Simulation summary

monoclinic YZr<sub>2</sub>Zn<sub>9</sub> (C2/m, no. 12), Nb atom occupying a Zr lattice site (Nb<sub>Zr</sub>), 1-in-6 replacement
functional: HSE06 hybrid DFT
substitution energy E<sub>sub</sub>: 0.54 eV

orthorhombic Ca<sub>2</sub>VN<sub>3</sub> (Cmc2<sub>1</sub>, no. 36), Mo atom occupying a vanadium lattice site (Mo<sub>V</sub>), 1-in-6 replacement
functional: r²SCAN+rVV10
substitution energy E<sub>sub</sub>: 1.94 eV

hexagonal HfZrNb<sub>2</sub>N<sub>4</sub> (P-6m2, no. 187), C atom occupying a N lattice site (C<sub>N</sub>) (next to 3 Nb and 3 Zr), 1-in-16 replacement
functional: DFT (PBEsol)
substitution energy E<sub>sub</sub>: 1.59 eV

monoclinic Ga<sub>3</sub>AlSiO<sub>8</sub> (Cm, no. 8), S atom occupying an O lattice site (S<sub>O</sub>) (site 2 of 8), 1-in-16 replacement
functional: r²SCAN+D3(BJ)
substitution energy E<sub>sub</sub>: 4.64 eV

D019 Ti3Sn (P63/mmc), Pb substituting for Sn, 1 in 6
functional: HSE06 hybrid DFT
remark: doubtful: it includes the strain energy of another functional's geometry
substitution energy E<sub>sub</sub>: 0.90 eV

rhombohedral Hf<sub>6</sub>CN<sub>5</sub> (R-3, no. 148), P atom occupying a N lattice site (P<sub>N</sub>) (site 1 of 3), 1-in-20 replacement
functional: DFT (PBEsol)
substitution energy E<sub>sub</sub>: 3.24 eV

hexagonal BaSi<sub>4</sub>O<sub>9</sub> (P-6c2, no. 188), In atom occupying a Si lattice site (In<sub>Si</sub>) (6-fold site), 1-in-8 replacement
functional: DFT-LDA
substitution energy E<sub>sub</sub>: 6.05 eV

monoclinic In<sub>3</sub>GaTeSe<sub>3</sub> (Cm, no. 8), S atom occupying a Te lattice site (S<sub>Te</sub>) (next to 3 In), 1-in-6 replacement
functional: DFT-LDA
remark: doubtful: it includes the strain energy of another functional's geometry
substitution energy E<sub>sub</sub>: -1.00 eV

monoclinic Al<sub>2</sub>Te<sub>2</sub>BrI (Cm, no. 8), As atom occupying a Te lattice site (As<sub>Te</sub>) (site 1 of 2), 1-in-12 replacement
functional: DFT-LDA
substitution energy E<sub>sub</sub>: 1.51 eV

tetragonal YSi<sub>3</sub> (I4/mmm, no. 139), Ca atom occupying an Y lattice site (Ca<sub>Y</sub>) (17-fold site), 1-in-8 replacement
functional: HSE06 hybrid DFT
remark: doubtful
substitution energy E<sub>sub</sub>: 0.84 eV

Gd3InO6 (R-3), Pb substituting for In (site 2 of 2), 1 in 4
functional: DFT (PBEsol)
substitution energy E<sub>sub</sub>: 2.10 eV

CsCl-type VRu, Au atom occupying a vanadium lattice site (Au<sub>V</sub>), 1-in-16 replacement
functional: DFT (PBEsol)
substitution energy E<sub>sub</sub>: 0.48 eV

rhombohedral MgHfAs<sub>2</sub> (R3m, no. 160), Bi atom occupying an As lattice site (Bi<sub>As</sub>) (site 1 of 2), 1-in-32 replacement
functional: PET-OMAD-S (machine-learned potential)
substitution energy E<sub>sub</sub>: 1.60 eV

GaAl3As2Sb2 (P3m1), Hg substituting for Ga, 1 in 4
functional: DFT (PBEsol)
substitution energy E<sub>sub</sub>: 0.85 eV

tetragonal Ba<sub>2</sub>Zn<sub>4</sub>In<sub>3</sub>Sn (P-4m2, no. 115), Li atom occupying a Zn lattice site (Li<sub>Zn</sub>) (site 2 of 3), 1-in-16 replacement
functional: PET-OMat-S (machine-learned potential)
substitution energy E<sub>sub</sub>: -0.08 eV

cubic MoIr<sub>7</sub> (Fm-3m, no. 225), Ag atom occupying an Ir lattice site (Ag<sub>Ir</sub>) (next to 12 Ir), 1-in-28 replacement
functional: r2SCAN meta-GGA
remark: doubtful
substitution energy E<sub>sub</sub>: 1.42 eV